{"compound": "Ru-Al compound RuAl", "space_group": "Pm-3m", "system": "randomly distributed B interstitials, defect-to-lattice-site ratio 11.8:100", "method": "LDA on PBEsol geometries", "N(EF) [states/(eV atom)]": 0.25}